Task: estimate the PBEsol result for Sb substituting for Ge in Zr5TaGe4 (P4/m) (1 in 12).
Answer: substitution energy 0.72 eV

Q: What does PET-OMat-S (machine-learned potential) give for Ru substituting for Y in YB6 (Pm-3m) (1 in 8)?
A: The substitution energy is 4.52 eV.

Task: estimate the AM05 result for Hg substituting for Cd (site 1 of 4) in Mg3Cd4Se2Te5 (P1) (1 in 8) (remark: doubtful: it includes the strain energy of another functional's geometry).
Answer: substitution energy 0.23 eV

Task: estimate the HSE06 result for a Ge dopant on a Si site (GeSi) in HP-clinoenstatite magnesium metasilicate (1/12 substitution) (remark: doubtful: it includes the strain energy of another functional's geometry).
Answer: substitution energy 3.53 eV

Q: What does r²SCAN+SOC give for a Sr dopant on a La site (SrLa) in Ca2Mg3La (P4/mmm, no. 123) (1/4 substitution)?
A: The substitution energy is 0.16 eV.

Task: estimate the HSE06+D3(BJ) result for a Mg dopant on a Ga site (MgGa) (site 1 of 2) in gallium selenide (P-6m2, no. 187) (1/16 substitution) (remark: doubtful: it includes the strain energy of another functional's geometry).
Answer: substitution energy 0.41 eV

Task: estimate the PET-OMat-S (machine-learned potential) result for an Al dopant on a Zn site (AlZn) (site 1 of 3) in MgZnSSe (Cm, no. 8) (1/9 substitution).
Answer: substitution energy 0.22 eV

Q: What does r²SCAN give for a Zn dopant on a Li site (ZnLi) (3-fold site) in Li2TiTeO6 (R3, no. 146) (1/8 substitution)?
A: The substitution energy is 2.19 eV.

Q: What does HSE06 give for a vanadium dopant on an Au site in δ-AuSn (1/16 substitution)?
A: The substitution energy is 0.22 eV.

Q: What does HSE06 give for an Ag dopant on a Zn site (AgZn) in RbNaZnS2 (C2/c, no. 15) (1/6 substitution)?
A: The substitution energy is 2.54 eV.

Task: estimate the HSE06 result for a Hg dopant on a Cu site (HgCu) (site 2 of 2) in Cu2I3 (Cc, no. 9) (1/12 substitution).
Answer: substitution energy -0.67 eV

Task: estimate the HSE06 result for an As dopant on a Se site (AsSe) (site 1 of 2) in cadmium selenide (Pmmn, no. 59) (1/12 substitution) (remark: doubtful: it includes the strain energy of another functional's geometry).
Answer: substitution energy 2.38 eV

Task: estimate the r²SCAN+SOC result for a Ga dopant on an In site (GaIn) (site 3 of 3) in Sc3In5 (Cmmm, no. 65) (1/20 substitution) (remark: doubtful: it includes the strain energy of another functional's geometry).
Answer: substitution energy 0.05 eV

Q: What does r²SCAN give for a Se dopant on an O site (SeO) in Ba2MgB2O6 (R-3m, no. 166) (1/24 substitution)?
A: The substitution energy is 4.94 eV.

Q: What does PBEsol give for Te substituting for Bi (site 1 of 2) in NaScBi2O6 (R3) (1 in 8)?
A: The substitution energy is -0.61 eV.

Task: estimate the r²SCAN+D3(BJ)-ATM result for a Lu dopant on a Ti site (LuTi) in ramsdellite titanium dioxide (1/8 substitution).
Answer: substitution energy 1.89 eV